Calculations on the aqueous cleavage of the Ge-O bond of Ge(GeH3)3-OH (a cluster model of germanium) by H3PO4 (3 further explicit waters, etchant at 1 mol/L, associative path) with ωB97M-V/SMD//B3LYP-D4 (remark: this method missed its lab check) yield a relative Gibbs energy of the pre-reactive complex (25 °C, separated reactants as zero) of 14.6 kJ mol⁻¹, a ΔG(separated reactants → intermediate adduct) at 25 °C of 19.7 kJ mol⁻¹, a ΔG$_{TS2}$ relative to the free reactants (Ge-O breaking, T = 25 °C) of 27.7 kJ mol⁻¹ and a relative free energy of the product complex (PC) at 25 °C, with the sum of the isolated reactants set to zero of -5.1 kJ mol⁻¹.
With LC-ωPBE-D3(BJ)/SMD//B3LYP-D4, we obtain for the aqueous cleavage of the Si-O bond of Si(CH3)2(OH)-OSi(OH)3 (a cluster model of a low-k organosilicate) by H3PO4 (3 further explicit waters, etchant at 1 mol/L, direct path with no adduct) (remark: this method missed its lab check; a structure keeps a stray imaginary mode) a relative Gibbs energy of the pre-reactive complex (25 °C, separated reactants as zero) of 5.9 kJ mol⁻¹.
With LC-ωPBE-D3(BJ)/SMD//B3LYP-D4, we obtain for the aqueous cleavage of the Sb-O bond of Sb(OH)2-OSb(OH)2 (a cluster model of the native oxide of a III-V compound of Sb) by HF2⁻ (3 further explicit waters, etchant at 1 mol/L, associative path) (remark: this method missed its lab check) a relative Gibbs energy of the pre-reactive complex (25 °C, separated reactants as zero) of 17.1 kJ mol⁻¹, a Gibbs free energy of the first transition state (Sb-F bond formation and H transfer) relative to the separated reactants at 25 °C of 32.5 kJ mol⁻¹, a ΔG(INT1, adduct) at 25 °C relative to separated reactants of 25.7 kJ mol⁻¹, a G(TS2, 2 H transfers) − G(separated reactants) at 25 °C of 30.8 kJ mol⁻¹, a Gibbs free energy of the second intermediate (adduct) relative to the separated reactants at 25 °C of 21.0 kJ mol⁻¹ and a relative free energy of the product complex (PC) at 25 °C, with the sum of the isolated reactants set to zero of 0.9 kJ mol⁻¹.
Calculations on the aqueous-phase reaction of H2O with GeH$_2$F-GeH$_3$ (Ge cluster model) that breaks the Ge-Ge bond (associative pathway in pure water, 3 extra explicit H2O) with ωB97M-V/C-PCM//B3LYP-D4 (remark: this method missed its lab check) yield a relative Gibbs energy of the pre-reactive complex (25 °C, separated reactants as zero) of 21.0 kJ mol⁻¹, a ΔG(INT1, adduct) at 25 °C relative to separated reactants of 92.3 kJ mol⁻¹, a Gibbs free energy of TS2 (Ge–Ge bond cleavage) relative to the separated reactants at 25 °C of 163.5 kJ mol⁻¹, a Gibbs energy of the 2nd intermediate with respect to the infinitely separated reactants at 25 °C (bond ruptured, new group attached to the centre) of 147.6 kJ mol⁻¹ and a relative free energy of the product complex (PC) at 25 °C, with the sum of the isolated reactants set to zero of 17.2 kJ mol⁻¹.
With LC-ωPBE-D3(BJ)/SMD//B3LYP-D4, we obtain for the Si-C bond-breaking step in wet etching of low-k SiCOH (modeled by the SiF$_3$-CH$_3$ cluster) by HF in water (3 added explicit waters, c(etchant) = 1 mol/L, along the associative path) (remark: this method missed its lab check) a relative Gibbs energy of the pre-reactive complex (25 °C, separated reactants as zero) of 32.7 kJ mol⁻¹, a relative Gibbs free energy of TS1 (Si-F bond forming and 2 H transfers, 25 °C, separated reactants set to zero) of 47.1 kJ mol⁻¹, a ΔG(separated reactants → intermediate adduct) at 25 °C of 29.9 kJ mol⁻¹, a Gibbs energy of the second transition state relative to the separated reactants (Si-O forms, Si-C breaks and 2 H transfers, 25 °C) of 141.8 kJ/mol and a relative free energy of the product complex (PC) at 25 °C, with the sum of the isolated reactants set to zero of -63.3 kJ mol⁻¹.
Calculations on the aqueous cleavage of the Si-C bond of Si(OH)3-CH2CH2SiH3 (a cluster model of SiC or SiCO) by water (3 further explicit waters, in pure water, direct path with no adduct) with PBE0-D3(BJ)/SMD//B3LYP-D4 (remark: this method missed its lab check) yield a relative Gibbs energy of the pre-reactive complex (25 °C, separated reactants as zero) of 12.2 kJ mol⁻¹, a Gibbs energy of the transition state relative to the separated reactants (Si-O forms, Si-C breaks and 4 H transfers, 25 °C) of 197.2 kJ/mol and a relative free energy of the product complex (PC) at 25 °C, with the sum of the isolated reactants set to zero of -74.6 kJ mol⁻¹.
With ωB97M-V/SMD//B3LYP-D4, we obtain for Si-C cleavage by HF(aq) in Si(OH)$_3$-CH$_2$SiH$_3$ (cluster model for SiC or SiCO) (no further explicit waters, etchant at 1 mol/L, associative path) (remark: this method missed its lab check) a relative Gibbs energy of the pre-reactive complex (25 °C, separated reactants as zero) of 5.3 kJ mol⁻¹, a Gibbs free energy of the first transition state (Si-F bond formation and H transfer) relative to the separated reactants at 25 °C of 97.3 kJ mol⁻¹, a ΔG(separated reactants → intermediate adduct) at 25 °C of 50.6 kJ mol⁻¹, a Gibbs free energy of TS2 (Si–C bond cleavage with H transfer) relative to the separated reactants at 25 °C of 156.1 kJ mol⁻¹ and a relative free energy of the product complex (PC) at 25 °C, with the sum of the isolated reactants set to zero of -101.3 kJ mol⁻¹.
Calculations on Si-O bond breaking by HF(aq) plus H$_3$O⁺(aq) in SiO$_2$ modeled as a Si(OH)$_3$-OSi(OH)F$_2$ cluster (with 3 extra water molecules treated explicitly, 1 mol L⁻¹ preassembled etchant, via an associative pathway) with ωB97M-V/SMD//B3LYP-D4 (remark: this method missed its lab check) yield a relative Gibbs energy of the pre-reactive complex (25 °C, separated reactants as zero) of 24.2 kJ mol⁻¹, a relative Gibbs free energy of TS1 (Si-F bond forming and 2 H transfers, 25 °C, separated reactants set to zero) of 58.8 kJ mol⁻¹, a ΔG(INT1, adduct) at 25 °C relative to separated reactants of 10.1 kJ mol⁻¹, a Gibbs free energy of the second intermediate (adduct) relative to the separated reactants at 25 °C of 25.6 kJ mol⁻¹, a Gibbs energy of the third activated complex (breaking of the Si-O bond and transfer of H) minus that of the separated reactants at 25 °C of 32.3 kJ mol⁻¹ and a relative free energy of the product complex (PC) at 25 °C, with the sum of the isolated reactants set to zero of 5.0 kJ mol⁻¹.
With LC-ωPBE-D3(BJ)/SMD//B3LYP-D4, we obtain for the aqueous wet-etch step in which water, with help from H$_3$PO$_4$, breaks the Si-O bond of the low-k OSG model Si(CH$_3$)(OH)$_2$-OSi(OH)$_3$ (explicit solvation by 3 extra waters, 1 molar etchant, direct channel, not via an adduct) (remark: this method missed its lab check) a relative Gibbs energy of the pre-reactive complex (25 °C, separated reactants as zero) of 12.9 kJ mol⁻¹, a Gibbs energy at 25 °C of the activated complex (forming Si···O, breaking Si···O, transfer of 2 H) minus that of the isolated reactants of 84.2 kJ mol⁻¹ and a relative free energy of the product complex (PC) at 25 °C, with the sum of the isolated reactants set to zero of 19.2 kJ mol⁻¹.
Calculations on Ge–Si bond oxidation in Ge(GeH$_3$)(SiH$_3$)(OH)-SiH$_3$ (SiGe model cluster) by aqueous HO$_2$⁻ (stepwise oxidative pathway, 1 M etchant, 3 added explicit waters) with ωB97M-V/SMD//B3LYP-D4 (remark: this method missed its lab check) yield a relative Gibbs energy of the pre-reactive complex (25 °C, separated reactants as zero) of 11.8 kJ mol⁻¹, a first transition-state free energy referenced to the reactants at infinite separation (silicon–oxygen bond formation, 25 °C) of 25.4 kJ mol⁻¹, a G(INT1) − G(separated reactants) at 25 °C with the bond intact of 6.4 kJ mol⁻¹, a ΔG$_{TS2}$ relative to the free reactants (Ge-Si breaking, T = 25 °C) of 27.0 kJ mol⁻¹, a Gibbs free energy of the second intermediate (bond cleaved, nothing in its place) relative to the separated reactants at 25 °C of -13.7 kJ mol⁻¹ and a Gibbs energy of the third transition state relative to the separated reactants (Ge-O forms and O-O breaks, 25 °C) of 31.5 kJ/mol.
With r2SCAN-D4/SMD//B3LYP-D4, we obtain for the reaction in which peracetic acid oxidizes the Ge–Sn bond of the GeSn model cluster Ge(OH)$_3$–SnH$_3$ in water (stepwise oxidative pathway, 1 M etchant, 3 added explicit waters) (remark: this method missed its lab check) a relative Gibbs energy of the pre-reactive complex (25 °C, separated reactants as zero) of 17.2 kJ mol⁻¹, a Gibbs energy of the first transition state relative to the separated reactants (Sn-O forms and Ge-Sn breaks, 25 °C) of 81.4 kJ/mol, a G(intermediate) − G(separated reactants) at 25 °C (bond cleaved, no new bond in its place) of 67.6 kJ mol⁻¹, a Gibbs energy of the second transition state relative to the separated reactants (Ge-O forms, O-O breaks and H transfer, 25 °C) of 65.4 kJ/mol and a relative free energy of the product complex (PC) at 25 °C, with the sum of the isolated reactants set to zero of -345.2 kJ mol⁻¹.
With ωB97M-V/SMD//B3LYP-D4, we obtain for the aqueous cleavage of the Si-O bond of Si(OPO(OH)2)(OSiH3)2-OSiH3 (a cluster model of SiO2) by acid hydrolysis with H3O⁺ (3 added explicit waters, c(etchant) = 1 mol/L, along the associative path) (remark: this method missed its lab check; probably too high, as the hydronium must stay beside the bond) a relative Gibbs energy of the pre-reactive complex (25 °C, separated reactants as zero) of 7.0 kJ mol⁻¹, a first transition-state free energy referenced to the reactants at infinite separation (silicon–oxygen bond formation, 25 °C) of 61.5 kJ mol⁻¹, a ΔG(INT1, adduct) at 25 °C relative to separated reactants of 53.1 kJ mol⁻¹, a relative Gibbs energy of TS2 (hydrogen transfer, 25 °C, separated reactants as zero) of 67.6 kJ mol⁻¹, a Gibbs free energy of the second intermediate (adduct) relative to the separated reactants at 25 °C of 67.1 kJ mol⁻¹ and a Gibbs energy of the third activated complex (breaking of the Si-O bond and transfer of H) minus that of the separated reactants at 25 °C of 67.7 kJ mol⁻¹.
With LC-ωPBE-D3(BJ)/SMD//B3LYP-D4, we obtain for the aqueous cleavage of the Si-N bond of SiF3-N(SiH3)2 (a cluster model of silicon nitride) by HCl (3 further explicit waters, etchant at 1 mol/L, its parts already together, associative path) (remark: this method missed its lab check) a relative Gibbs energy of the pre-reactive complex (25 °C, separated reactants as zero) of 28.8 kJ mol⁻¹, a first transition-state free energy referenced to the reactants at infinite separation (silicon–oxygen bond formation, 25 °C) of 48.9 kJ mol⁻¹, a ΔG(INT1, adduct) at 25 °C relative to separated reactants of 38.2 kJ mol⁻¹, a relative Gibbs energy of TS2 (hydrogen transfer, 25 °C, separated reactants as zero) of 42.3 kJ mol⁻¹, a Gibbs free energy of the second intermediate (adduct) relative to the separated reactants at 25 °C of 41.1 kJ mol⁻¹ and a ΔG(separated reactants → H-transfer TS3) at 25 °C of 47.6 kJ mol⁻¹.
With PBE0-D3(BJ)/SMD//B3LYP-D4, we obtain for the aqueous cleavage of the Si-Si bond of SiH2-SiH2 in the ring SiH2(SiH2)3 (a cluster model of amorphous silicon) by HF (3 further explicit waters, etchant at 1 mol/L, associative path) (remark: this method missed its lab check) a relative Gibbs energy of the pre-reactive complex (25 °C, separated reactants as zero) of 32.6 kJ mol⁻¹, a relative Gibbs free energy of TS1 (Si-F bond forming and 2 H transfers, 25 °C, separated reactants set to zero) of 71.6 kJ mol⁻¹, a ΔG(INT1, adduct) at 25 °C relative to separated reactants of 65.7 kJ mol⁻¹, a Gibbs free energy of TS2 (Si–Si bond cleavage) relative to the separated reactants at 25 °C of 73.3 kJ mol⁻¹, a Gibbs energy of the 2nd intermediate with respect to the infinitely separated reactants at 25 °C (bond ruptured, new group attached to the centre) of 60.7 kJ mol⁻¹ and a ΔG(TS3, 2 H transfers) vs. separated reactants at 25 °C of 60.8 kJ mol⁻¹.
Calculations on aqueous acid attack by H$_3$O⁺ on cluster-modeled SiO$_2$ (Si(OH)$_3$-OSi(OH)$_3$) with hydrolytic Si-O bond rupture (3 added explicit waters, c(etchant) = 1 mol/L, along the associative path) with PBE0-D3(BJ)/SMD//B3LYP-D4 (remark: this method missed its lab check; probably too high, as the hydronium must stay beside the bond) yield a relative Gibbs energy of the pre-reactive complex (25 °C, separated reactants as zero) of 13.7 kJ mol⁻¹, a Gibbs free energy of the first transition state (Si-O bond formation and H transfer) relative to the separated reactants at 25 °C of 89.9 kJ mol⁻¹, a ΔG(separated reactants → intermediate adduct) at 25 °C of 83.4 kJ mol⁻¹, a free energy of the second transition state (Si–O bond breaking and hydrogen transfer) with respect to the isolated reactants at 25 °C of 85.4 kJ mol⁻¹ and a relative free energy of the product complex (PC) at 25 °C, with the sum of the isolated reactants set to zero of 39.4 kJ mol⁻¹.
Calculations on the aqueous cleavage of the B-N bond of B(OH)2-NHB(NH2)2 (a cluster model of boron nitride) by HF (3 further explicit waters, etchant at 1 mol/L, associative path) with ωB97M-V/SMD//B3LYP-D4 (remark: this method missed its lab check) yield a relative Gibbs energy of the pre-reactive complex (25 °C, separated reactants as zero) of 9.7 kJ mol⁻¹, a first transition-state free energy referenced to the reactants at infinite separation (boron–fluorine bond formation, 25 °C) of 59.5 kJ mol⁻¹, a ΔG(separated reactants → intermediate adduct) at 25 °C of -11.2 kJ mol⁻¹, a ΔG$_{TS2}$ relative to the free reactants (B-N breaking, T = 25 °C) of 10.8 kJ mol⁻¹ and a relative free energy of the product complex (PC) at 25 °C, with the sum of the isolated reactants set to zero of -16.0 kJ mol⁻¹.
With LC-ωPBE-D3(BJ)/SMD//B3LYP-D4, we obtain for Ge–Si bond oxidation in GeH(SiH$_3$)(OH)-SiH$_3$ (SiGe model cluster) by aqueous HO$_2$⁻ (stepwise oxidative pathway, 1 M etchant, 3 added explicit waters) (remark: this method missed its lab check) a relative Gibbs energy of the pre-reactive complex (25 °C, separated reactants as zero) of 21.7 kJ mol⁻¹, a Gibbs energy of the uncleaved intermediate referenced to infinitely separated reactants at 25 °C of 12.3 kJ mol⁻¹, a Gibbs energy of the second transition state relative to the separated reactants (Ge-O forms, Ge-Si breaks and O-O breaks, 25 °C) of 67.5 kJ/mol and a relative free energy of the product complex (PC) at 25 °C, with the sum of the isolated reactants set to zero of -443.0 kJ mol⁻¹.
Calculations on the cleavage of the Si–Si bond in the Si cluster model SiH(SiH$_3$)(OH)-SiH$_3$ by HF in water (3 added explicit waters, c(etchant) = 1 mol/L, along the associative path) with r2SCAN-D4/SMD//B3LYP-D4 (remark: this method missed its lab check) yield a relative Gibbs energy of the pre-reactive complex (25 °C, separated reactants as zero) of 17.8 kJ mol⁻¹, a ΔG(separated reactants → intermediate adduct) at 25 °C of 55.6 kJ mol⁻¹, a ΔG(25 °C) for separated reactants → TS2 (2 H transfers accompanying Si–Si cleavage) of 86.8 kJ mol⁻¹ and a relative free energy of the product complex (PC) at 25 °C, with the sum of the isolated reactants set to zero of -85.5 kJ mol⁻¹.
Calculations on the rupture of the Si–O bond of Si(NH$_2$)(OH)$_2$-OSiH$_3$ (a model cluster for silicon oxynitride) by a water molecule with the aid of H$_3$PO$_4$ in aqueous solution (3 added explicit waters, c(etchant) = 1 mol/L, along the associative path) with ωB97M-V/C-PCM//B3LYP-D4 (remark: this method missed its lab check) yield a relative Gibbs energy of the pre-reactive complex (25 °C, separated reactants as zero) of 7.8 kJ mol⁻¹, a first transition-state free energy referenced to the reactants at infinite separation (silicon–oxygen bond formation, 25 °C) of 14.6 kJ mol⁻¹, a ΔG(INT1, adduct) at 25 °C relative to separated reactants of 14.5 kJ mol⁻¹, a Gibbs free energy of the second intermediate (adduct) relative to the separated reactants at 25 °C of -0.6 kJ mol⁻¹, a ΔG(INT3, adduct) vs. separated reactants at 25 °C of 21.4 kJ mol⁻¹ and a Gibbs free energy of the fourth transition state (Si-O bond cleavage) relative to the separated reactants at 25 °C of 44.4 kJ mol⁻¹.
With PBE0-D3(BJ)/SMD//B3LYP-D4, we obtain for NH$_2$O⁻-induced rupture of the Si–C bond of Si(OH)$_3$-CH$_2$SiH$_3$ (a molecular model of SiC or SiCO) in aqueous media (3 added explicit waters, c(etchant) = 1 mol/L, along the associative path) (remark: this method missed its lab check) a relative Gibbs energy of the pre-reactive complex (25 °C, separated reactants as zero) of -27.6 kJ mol⁻¹, a first transition-state free energy referenced to the reactants at infinite separation (silicon–oxygen bond formation, 25 °C) of 23.2 kJ mol⁻¹, a ΔG(separated reactants → intermediate adduct) at 25 °C of 17.8 kJ mol⁻¹, a Gibbs free energy of TS2 (Si–C bond cleavage with H transfer) relative to the separated reactants at 25 °C of 105.6 kJ mol⁻¹ and a relative free energy of the product complex (PC) at 25 °C, with the sum of the isolated reactants set to zero of -79.8 kJ mol⁻¹.
Calculations on HF$_2$⁻-mediated Ge–Si bond scission in the SiGe model cluster Ge(OH)$_2$F-SiH$_3$ in water (3 added explicit waters, c(etchant) = 1 mol/L, along the associative path) with r2SCAN-D4/SMD//B3LYP-D4 (remark: this method missed its lab check) yield a relative Gibbs energy of the pre-reactive complex (25 °C, separated reactants as zero) of 9.6 kJ mol⁻¹, a Gibbs free energy of the first transition state (Ge-F bond formation and H transfer) relative to the separated reactants at 25 °C of 15.0 kJ mol⁻¹, a ΔG(INT1, adduct) at 25 °C relative to separated reactants of -2.1 kJ mol⁻¹, a ΔG(TS2, Ge–F formation + H transfer) vs. separated reactants at 25 °C of 51.9 kJ mol⁻¹, a Gibbs free energy of the second intermediate (adduct) relative to the separated reactants at 25 °C of 19.5 kJ mol⁻¹ and a Gibbs free energy change from the isolated reactants to transition state 3 (germanium–silicon bond scission) at 25 °C of 142.9 kJ mol⁻¹.
With ωB97M-V/C-PCM//B3LYP-D4, we obtain for Ga–P bond oxidation in Ga(OH)$_2$(H$_2$O)-PH$_2$ (GaP cluster model) by aqueous Cl$_2$ (stepwise oxidative pathway, 1 M etchant, 3 added explicit waters) (remark: this method missed its lab check; includes the metal's uptake of water; the metal may hold too few waters) a relative Gibbs energy of the pre-reactive complex (25 °C, separated reactants as zero) of -5.7 kJ mol⁻¹, a Gibbs energy of the first intermediate relative to the separated reactants (with the bond whole and no new group other than water on the metal after the oxidant has split, 25 °C) of -205.4 kJ/mol, a Gibbs energy of the second intermediate relative to the separated reactants (with the bond whole and no new group other than water on the metal after the oxidant has split, 25 °C) of -224.8 kJ/mol, a Gibbs energy of the third intermediate relative to the separated reactants (with the bond whole and a new group other than water on the metal after the oxidant has split, 25 °C) of -245.6 kJ/mol, a Gibbs free energy of the fourth transition state (Ga-P bond cleavage) relative to the separated reactants at 25 °C of -240.5 kJ mol⁻¹ and a relative free energy of the product complex (PC) at 25 °C, with the sum of the isolated reactants set to zero of -348.5 kJ mol⁻¹.
With ωB97M-V/C-PCM//B3LYP-D4, we obtain for Si-Si bond scission (Si cluster model: Si(SiH$_3$)$_2$(OH)-SiH$_3$, etchant: 2 × HF, solvent: water) (with 3 extra water molecules treated explicitly, 1 mol L⁻¹ preassembled etchant, via an associative pathway) (remark: this method missed its lab check) a relative Gibbs energy of the pre-reactive complex (25 °C, separated reactants as zero) of 43.2 kJ mol⁻¹, a relative Gibbs free energy of TS1 (Si-F bond forming and 3 H transfers, 25 °C, separated reactants set to zero) of 83.4 kJ mol⁻¹, a ΔG(INT1, adduct) at 25 °C relative to separated reactants of 75.7 kJ mol⁻¹, a Gibbs free energy of TS2 (Si–Si bond cleavage) relative to the separated reactants at 25 °C of 118.0 kJ mol⁻¹, a Gibbs energy of the 2nd intermediate with respect to the infinitely separated reactants at 25 °C (bond ruptured, new group attached to the centre) of 103.7 kJ mol⁻¹ and a relative free energy of the product complex (PC) at 25 °C, with the sum of the isolated reactants set to zero of -84.9 kJ mol⁻¹.
Calculations on the cleavage of the Ge-H bond in GeH(GeH$_3$)$_2$-H (Ge cluster model) by aqueous OH⁻ (2 added explicit waters, c(etchant) = 1 mol/L, along the associative path) with ωB97M-V/C-PCM//B3LYP-D4 (remark: this method missed its lab check) yield a relative Gibbs energy of the pre-reactive complex (25 °C, separated reactants as zero) of 39.7 kJ mol⁻¹, a first transition-state free energy referenced to the reactants at infinite separation (germanium–oxygen bond formation, 25 °C) of 68.6 kJ mol⁻¹, a ΔG(INT1, adduct) at 25 °C relative to separated reactants of 65.2 kJ mol⁻¹, a Gibbs energy of the 2nd intermediate with respect to the infinitely separated reactants at 25 °C (bond ruptured, new group attached to the centre) of 100.2 kJ mol⁻¹, a ΔG(separated reactants → H-transfer TS3) at 25 °C of 103.7 kJ mol⁻¹ and a relative free energy of the product complex (PC) at 25 °C, with the sum of the isolated reactants set to zero of 15.8 kJ mol⁻¹.
Calculations on the aqueous cleavage of the Ge-N bond of Ge(OH)3-NHGeH3 (a cluster model of germanium oxynitride) by HCl (with 3 extra water molecules treated explicitly, 1 mol L⁻¹ preassembled etchant, via an associative pathway) with LC-ωPBE-D3(BJ)/SMD//B3LYP-D4 (remark: this method missed its lab check) yield a relative Gibbs energy of the pre-reactive complex (25 °C, separated reactants as zero) of -28.0 kJ mol⁻¹, a first transition-state free energy referenced to the reactants at infinite separation (germanium–chlorine bond formation, 25 °C) of -16.7 kJ mol⁻¹, a ΔG(separated reactants → intermediate adduct) at 25 °C of -28.1 kJ mol⁻¹, a ΔG$_{TS2}$ relative to the free reactants (Ge-N breaking, T = 25 °C) of 11.1 kJ mol⁻¹ and a relative free energy of the product complex (PC) at 25 °C, with the sum of the isolated reactants set to zero of -32.0 kJ mol⁻¹.
With PBE0-D3(BJ)/SMD//B3LYP-D4, we obtain for rupture of the silicon–oxygen bond of the low-k organosilicate model compound Si(CH$_3$)$_2$F-OSiH$_3$ by the HF$_2$⁻ anion in an aqueous medium (3 added explicit waters, c(etchant) = 1 mol/L, along the associative path) (remark: this method missed its lab check) a relative Gibbs energy of the pre-reactive complex (25 °C, separated reactants as zero) of 33.4 kJ mol⁻¹, a first transition-state free energy referenced to the reactants at infinite separation (silicon–fluorine bond formation, 25 °C) of 58.3 kJ mol⁻¹, a ΔG(separated reactants → intermediate adduct) at 25 °C of 54.3 kJ mol⁻¹, a free energy of the second transition state (Si–O bond breaking and hydrogen transfer) with respect to the isolated reactants at 25 °C of 66.6 kJ mol⁻¹ and a relative free energy of the product complex (PC) at 25 °C, with the sum of the isolated reactants set to zero of 38.2 kJ mol⁻¹.
With PBE0-D3(BJ)/SMD//B3LYP-D4, we obtain for the attack of aqueous F⁻, accompanied by NH$_4$⁺, on SiGe (modeled by the SiH$_2$(GeH$_3$)-GeH$_3$ cluster) with rupture of the Si–Ge bond (explicit solvation by 3 extra waters, 1 molar etchant in preassociated form, direct channel, not via an adduct) (remark: this method missed its lab check) a relative Gibbs energy of the pre-reactive complex (25 °C, separated reactants as zero) of 26.7 kJ mol⁻¹, a Gibbs energy of the first intermediate relative to the separated reactants (with the bond broken and a new group on the center, 25 °C) of 78.0 kJ/mol, a Gibbs energy of the 2nd intermediate with respect to the infinitely separated reactants at 25 °C (bond ruptured, new group attached to the centre) of 84.8 kJ mol⁻¹, a ΔG(separated reactants → H-transfer TS3) at 25 °C of 92.6 kJ mol⁻¹ and a relative free energy of the product complex (PC) at 25 °C, with the sum of the isolated reactants set to zero of 5.2 kJ mol⁻¹.
Calculations on Ge-H scission by H2O (aq., GeH(SiH$_3$)$_2$-H cluster for SiGe) (model with 3 extra explicit waters, reacting directly in pure water without forming an adduct) with ωB97M-V/C-PCM//B3LYP-D4 (remark: this method missed its lab check) yield a relative Gibbs energy of the pre-reactive complex (25 °C, separated reactants as zero) of 27.6 kJ mol⁻¹, a free energy change at 25 °C from the separate reactants to the transition state for Ge-O bond making, Ge-H bond breaking and 4 H transfers of 200.5 kJ mol⁻¹ and a relative free energy of the product complex (PC) at 25 °C, with the sum of the isolated reactants set to zero of 32.9 kJ mol⁻¹.
With PBE0-D3(BJ)/SMD//B3LYP-D4, we obtain for the aqueous cleavage of the Si-N bond of SiCl(OH)2-NHSiH3 (a cluster model of nitride with leftover Cl) by water (associative pathway in pure water, 3 extra explicit H2O) (remark: this method missed its lab check) a relative Gibbs energy of the pre-reactive complex (25 °C, separated reactants as zero) of 4.4 kJ mol⁻¹, a first transition-state free energy referenced to the reactants at infinite separation (silicon–oxygen bond formation, 25 °C) of 44.8 kJ mol⁻¹, a ΔG(INT1, adduct) at 25 °C relative to separated reactants of 26.2 kJ mol⁻¹, a Gibbs free energy of the second intermediate (adduct) relative to the separated reactants at 25 °C of 53.7 kJ mol⁻¹, a ΔG(INT3, adduct) vs. separated reactants at 25 °C of -7.8 kJ mol⁻¹ and a Gibbs free energy of the fourth transition state (Si-N bond cleavage) relative to the separated reactants at 25 °C of 12.6 kJ mol⁻¹.
With ωB97M-V/C-PCM//B3LYP-D4, we obtain for Si–Ge bond oxidation in Si(GeH$_3$)(OH)$_2$-GeH$_3$ (SiGe model cluster) by aqueous ClO⁻ (stepwise oxidative pathway, 1 M etchant, 3 added explicit waters) (remark: this method missed its lab check) a relative Gibbs energy of the pre-reactive complex (25 °C, separated reactants as zero) of 10.9 kJ mol⁻¹, a ΔG(separated reactants → intermediate adduct) at 25 °C of 25.1 kJ mol⁻¹, a Gibbs energy of the second transition state relative to the separated reactants (Ge-O forms, Si-Ge breaks and O-Cl breaks, 25 °C) of 38.5 kJ/mol and a relative free energy of the product complex (PC) at 25 °C, with the sum of the isolated reactants set to zero of -447.8 kJ mol⁻¹.
With PBE0-D3(BJ)/SMD//B3LYP-D4, we obtain for Si nitride Si-N bond cleavage by H$_3$PO$_4$ + H$_3$O⁺ (Si(NH$_2$)$_3$-NHSiH$_3$ cluster, water as solvent) (with 3 extra water molecules treated explicitly, 1 mol L⁻¹ preassembled etchant, via an associative pathway) (remark: this method missed its lab check) a relative Gibbs energy of the pre-reactive complex (25 °C, separated reactants as zero) of -56.6 kJ mol⁻¹, a first transition-state free energy referenced to the reactants at infinite separation (silicon–oxygen bond formation, 25 °C) of -35.0 kJ mol⁻¹, a ΔG(INT1, adduct) at 25 °C relative to separated reactants of -113.6 kJ mol⁻¹, a relative Gibbs energy of TS2 (hydrogen transfer, 25 °C, separated reactants as zero) of -102.5 kJ mol⁻¹, a Gibbs free energy of the second intermediate (adduct) relative to the separated reactants at 25 °C of -111.0 kJ mol⁻¹ and a Gibbs energy ΔG of transition state 3 (silicon–oxygen bond formation) at 25 °C with respect to the reactants at infinite separation of -82.1 kJ mol⁻¹.
With LC-ωPBE-D3(BJ)/SMD//B3LYP-D4, we obtain for the reaction of the Cl⁻ anion with Ge(OH)$_3$–OGe(OH)$_3$ (model compound for GeO$_2$) that cleaves the Ge–O linkage in water (3 added explicit waters, c(etchant) = 1 mol/L, along the associative path) (remark: this method missed its lab check) a relative Gibbs energy of the pre-reactive complex (25 °C, separated reactants as zero) of -0.3 kJ mol⁻¹, a first transition-state free energy referenced to the reactants at infinite separation (germanium–chlorine bond formation, 25 °C) of 29.1 kJ mol⁻¹, a ΔG(separated reactants → intermediate adduct) at 25 °C of 22.5 kJ mol⁻¹, a ΔG$_{TS2}$ relative to the free reactants (Ge-O breaking, T = 25 °C) of 72.5 kJ mol⁻¹ and a relative free energy of the product complex (PC) at 25 °C, with the sum of the isolated reactants set to zero of 26.1 kJ mol⁻¹.